At the r2SCAN with HSE06 band edges level, Li on Mg's site in Ca3MgO4 in Cmmm (remark: further charges may be stable) shows a unpaired electrons (charge 0) of 1 and a unpaired electrons (charge -1) of 0.00.
According to HSE06, a Sn atom occupying a Si lattice site (Sn_Si) in β-Si₃N₄ in P6₃/m, hexagonal has a net spin moment (charge 0) of 0 μB and a net spin moment (charge -2) of 0 μB.
According to r²SCAN, the (101̄0) surface of LiPdGaF₆ in P3̄1c, trigonal (outermost layer a half layer of Pd₂F₄, subsurface LiGaF₄, from the bulk band edges) has an ionization potential of 7.89 eV.
At the r²SCAN level, the (001) surface of ErCd₃ in Cmcm, orthorhombic (outermost layer ErCd₃, subsurface ErCd₃) shows a tensile surface stress averaged over directions of 1.9 N/m.
At the DD-RSH-CAM level, the C interstitial (Cᵢ) in bixbyite Dy₂O₃ (remark: further charges may be stable; 4f levels left out) shows a transition level above valence band (-1/-2) of 5.55 eV and a transition level below conduction band (-1/-2) of 1.36 eV.
According to r²SCAN, BeZnSn₂As₄ in I4̄, tetragonal has a formation energy of -0.25 eV/atom.
According to r2SCAN with HSE06 band edges, the Bi vacancy (V_Bi) in mullite-type Bi₂Al₄O₉ (defect formation energy minimized over growth conditions) has a formation energy with Fermi level at valence band top (charge +3) of 4.63 eV, a formation energy with Fermi level at valence band top (charge +1) of 4.33 eV, a formation energy with Fermi level at valence band top (charge 0) of 5.63 eV, a formation energy with Fermi level at valence band top (charge -1) of 6.87 eV, a formation energy with Fermi level at valence band top (charge -2) of 7.36 eV and a formation energy with Fermi level at valence band top (charge -3) of 9.51 eV.
At the r²SCAN level, the (113̄) surface of AgSbAsO₆ in C2/c, monoclinic (outermost layer O, subsurface a half layer of Ag, AsO₂ and O) shows a surface energy of 0.78 J/m2.
At the r2SCAN with HSE06 band edges level, a vanadium atom occupying a Zr lattice site in BaZrN₂ in P4/nmm, tetragonal (remark: further charges may be stable) shows an emission width at 300 K (hole capture at charge 0) of 0.41 eV.
According to r²SCAN, the (001) surface of BiAsO4 in P21/c (ending in O over 2 O, from the bulk band edges) has an ionization potential of 8.14 eV.
At the r2SCAN+U level, the (001) surface of Cu₂NiO₃ in Pmmn, orthorhombic (outermost layer Ni, subsurface O and 2 Cu) shows a moment within spheres of topmost atoms (Ni) of 1.58 μB and a moment within spheres of topmost atoms (Cu) of 0.56 μB.
According to r²SCAN, the (111̄) surface of Al₂Ge₂O₇ in C2/c, monoclinic (outermost layer 2 O, subsurface AlO) has a surface energy of 1.19 J/m2.
According to r²SCAN, electron self-trapping in ZnBe₃Te₄ in P4̄3m, cubic (remark: no self-trapped carrier was found) has a trapping energy of 0.00 eV.
At the DD-RSH-CAM level, Ga on In's site in In3GaO6 in R-3 shows a transition level above valence band (+2/0) of 1.70 eV and a transition level below conduction band (+2/0) of 2.40 eV.
According to r²SCAN, the (101) surface of MnB₄ in Pnnm, orthorhombic (outermost layer B, subsurface B and Mn) has a tensile surface stress averaged over directions of 1.1 N/m.
At the r2SCAN with HSE06 band edges level, the vanadium vacancy (Vac_V) in LiVO₂(TeO₃) in P2₁2₁2₁, orthorhombic shows a unpaired electrons (charge +1) of 0.00, a unpaired electrons (charge 0) of 1, a unpaired electrons (charge -1) of 2, a unpaired electrons (charge -3) of 0.00 and a unpaired electrons (charge -5) of 0.00.